| crystal | system | method | remark | result |
|---|---|---|---|---|
| Ga at the symmetric Σ17 [001] tilt grain boundary with (530) boundary plane in bcc Mo | one segregated atom for every 0.87 nm² of boundary | DFT-PBEsol | only its sign in r2SCAN was checked against measurements | ΔW_sep per solute atom (Rice-Wang), solute at the most stable site of either fracture surface, negative for embrittlement -1.40 eV |
| interfacial O interstitial in the coincidence cell of tetragonal MoSi2(110) on N-terminated WC-type TaN(0001) | solute coverage 1 atom per 0.71 nm², 4:9 coincidence cell, 0.1° rotation, TaN strained 2.8% and 2.5% | RPBE | the same calculation in r2SCAN missed its lab check; an idealized interface, with no sites tried inside the TaN; the fracture surfaces are metastable | Rice-Wang change in cleavage work per impurity atom (negative when embrittling), impurity left on the MoSi2 side of the cleaved interface -0.99 eV |
| V atom at the [1-100]-axis symmetric tilt grain boundary on the (11-21) plane of hcp Ru | one segregated atom for every 0.84 nm² of boundary | RPBE | only its sign in r2SCAN was checked against measurements | ΔW_sep per solute atom (Rice-Wang), solute at the most stable site of either fracture surface, negative for embrittlement -0.06 eV |
| O in an interstitial site at the (101) twin boundary of MnP-structured NiSi | one segregated atom for every 1.01 nm² of boundary | DFT-PBEsol | not checked against measurements; the fracture surfaces are metastable | ΔW_sep per solute atom (Rice-Wang), solute at the most stable site of either fracture surface, negative for embrittlement -1.50 eV |